DFT results

| compound | case | method | remark | result |
|---|---|---|---|---|
| methylated a-SiO2 representing SiOCH, with surface densities of 2.8 nm⁻² for Si-CH3 and 1.4 nm⁻² for OH | reaction BuNH2 → C4H10N* + H* (by N-H scission, opening one of the surface's Si-O bonds; BuNH2 = butylamine), lateral cell area: 1.45 nm² | optB88-vdW//r2SCAN+rVV10 | r2SCAN+rVV10 missed its lab check on barriers; a lower path may exist; one patch of a glass that a learned potential made; the slab may have a lower form | ΔE‡ (from the adsorbed state) 1.52 eV; ETS − E(separated reactants) 0.28 eV |
| (2×1)-reconstructed Si(100) carrying one I on every dimer atom | etch step (*Si)2(*SiI)SiI + I(g) → (*Si)2SiI2 + *SiI• (I• breaking the Si-Si dimer bond), lateral cell area of 1.18 nm² | RPBE//r2SCAN+rVV10 | r2SCAN+rVV10 missed its lab check on barriers; a higher saddle may lie on the way; includes the strain of a crowded layer; semilocal DFT tends to lower or remove radicals' barriers; the saddle may be that of another motion | ΔE‡ relative to the adsorbed state 2.21 eV |
| Si(001) surface with a 2×1 surface unit cell and H termination | reaction PH3(g) + H* → PH2* + H2(g) (exchange with a surface group; the two bonds swap partners) at a surface Ge atom next to Si, 2.36 nm² slab cell | rev-vdW-DF2//r2SCAN+rVV10 | not checked against measurements | transition-state energy relative to the adsorbed state 1.96 eV; saddle-point energy relative to the separated reactants 1.76 eV; barrier for the back reaction of the adsorbed products 2.15 eV; overall energy barrier including desorption (largest rise from any state to a later one) 1.96 eV |
| β-Si3N4(0001) with a mixed termination of 6.0 NH2 nm⁻² and 6.0 NH nm⁻² | etch step (*N)2(*NH)SiBr + HF(g) → (*N)2SiBrF···*NH2 (HF adding across the Si-N back bond (to *NH)), periodic slab with a lateral area of 1.50 nm² | RPBE//r2SCAN+rVV10 | r2SCAN+rVV10 missed its lab check on barriers; a higher saddle may lie on the way | intrinsic activation barrier (referenced to the adsorbed reactants) 1.70 eV; relative TS energy (separated reactants = 0) 1.37 eV |